Within DFT (PBEsol), Al$_{3}$Ge$_{2}$O$_{14}$Sr$_{3}$Ta in #150 (fixed Sr$_{3}$Ga$_{3}$Ge$_{2}$TaO$_{14}$ cell) is found to have a calculated E$_{g}$ of 3.95 eV.
Within HSE06 hybrid DFT, InGa2Al3As6 in P3m1 (-0.8% uniaxial strain along [11-20]) is found to have an electron effective mass m* of 0.17 m_e.
Within HSE06 hybrid DFT, Mg$_{6}$W in #225 is found to have a calculated E$_{g}$ of 0.00 eV.
Within HSE06 hybrid DFT, alpha-AgGaO2 in R-3m (+2.25% biaxial strain in the (0001) plane, other dimensions held) (remark: doubtful) is found to have a hole eff. mass (directional harmonic avg.) of 1.045 m_e.